First-principles data

- (11-20)-oriented CaBaS2 surface (R-3m, #166), 8.5 Å film: optB86b-vdW electron affinity 2.1 eV
- (11-20)-oriented RbLuOS surface (R3m, #160), 7.4 Å film: DFT (r2SCAN) electron affinity 1.5 eV
- (11-20)-oriented LiInAsCl surface (R3m, #160), 4.2 Å film: SCAN electron affinity 3.2 eV
- (11-20)-oriented In2GaAs2Sb surface (P3m1, #156), 8.6 Å film: r²SCAN+D4 electron affinity 3.9 eV